Simulation summary

Crystal; System; Theory; Remark; Result
silicon dangling bond bonded to three N with Sb substituted for the silicon atom, near the interface of Si3N4 on the polar faces of GaN; 5.1 Å deep in a-Si3N4 on N-face GaN (000-1), interface 2; TASK; "one site in one model; one charge is only metastable; the glass itself may hold the carrier; the carrier is trapped on other atoms nearby; the same calculation in HSE06 missed its lab check"; Et − Ev (+1/0), GaN 0.30 eV
oxygen vacancy near the HfO2/GaN(0001) interface; 3.0 Å into amorphous HfO2 from interface 1 (Ga face, (0001), of GaN), site bonded to 3 Hf; HISS; "one site in one model; one charge is only metastable; the glass itself may hold the carrier; the defect moves or rebonds away from this site; a lower structure may be missing; the same calculation in HSE06 missed its lab check"; Et − Ev (+2/0), GaN 4.35 eV